Computed values

Within r2SCAN meta-GGA, hexagonal Sc6PdSi2(10-10) in P-62m (6.3 Å film) is found to have an average nearest-neighbor distance of 2.695 Å, a distance between the top and bottom atomic planes of the slab of 4.976 Å and a shortest nearest-neighbor distance of 2.641 Å.
Within r2SCAN meta-GGA, the (110) surface of Sc5ZrAu4 in P4/mmm (9.3 Å film) is found to have an average nearest-neighbor distance of 2.833 Å, a distance between the top and bottom atomic planes of the slab of 7.465 Å and a shortest nearest-neighbor distance of 2.775 Å.